Calculations on rhombohedral Li3MgNi4O8 (space group R-3m) with r2SCAN yield a net magnetization of 0.3 μ_B/atom.
Calculations on SnPbO2 (space group P4mm) (-3% biaxial strain in the (001) plane) with r2SCAN+rVV10 yield a strain energy of 18.38 meV per atom and an average in-plane stress (σxx + σyy)/2 (tensile > 0) of -5.381 GPa.
With PET-OMat-S (machine-learned potential), we obtain for chalcopyrite AgInSe2 (space group I-42d) a lowest zone-center optical phonon frequency (negative if imaginary) of 28.91 cm^-1.
With GLLB-SC, we obtain for rhombohedral BiLi2NbO6 (space group R-3) (under 4 GPa pressure) a theoretical E_gap of 3.1 eV.
With PBEsol, we obtain for orthorhombic HfLaNO2 (space group I2_12_12_1) a volume per atom of 14 A^3/atom.
With LDA, we obtain for trigonal MoSe2Te2V (space group P3m1) ((0001) biaxial strain, ε = +0.5%) a net magnetization of 0.1 μ_B/atom.
With PBEsol, we obtain for cubic AlLaO3 (space group Pm-3m) ((111) biaxial strain, ε = +2.4%) an average electron effective mass of 0.54 m0.
Calculations on monoclinic AsNbP2TaW (space group Cm) with LDA yield a volume per atom of 15 A^3/atom.
With PET-OMAD-S+D3(BJ) (machine-learned potential), we obtain for trigonal S (space group P3_221) ((0001) biaxial strain, ε = +0.75%) a lowest zone-center optical phonon frequency (negative if imaginary) of 38.30 cm^-1.
Calculations on monoclinic AlGaN2O8 (space group C2) with SevenNet-0 (machine-learned potential) yield a volume per atom of 11 A^3/atom.
Calculations on hexagonal AlP (space group P6_3/mmc) with PBEsol yield a formation enthalpy of -0.3 eV/atom. Experiment gives AlP (F-43m) a formation enthalpy of -39.3 kcal/mol (298 K).
Calculations on AsGa2AlN4 (space group P-42m) with PET-OMat-S (machine-learned potential) yield a lowest zone-center optical phonon frequency (negative if imaginary) of 146.1 cm^-1.
With SevenNet-0 (machine-learned potential), we obtain for L12 YAl3 (space group Pm-3m) a volume per atom of 19 A^3/atom.
Calculations on orthorhombic BiSbSeTe2 (space group Imm2) with r2SCAN yield a volume per atom of 31 A^3/atom.
Calculations on tetragonal N8PbSi5 (space group I-4) with GFN1-xTB (tight binding) yield a lowest zone-center optical phonon frequency (negative if imaginary) of 122.4 cm^-1.
With PBEsol, we obtain for TiGeO4 (space group Pnc2) (on the lattice of SnGeO4) a theoretical E_gap of 2.1 eV.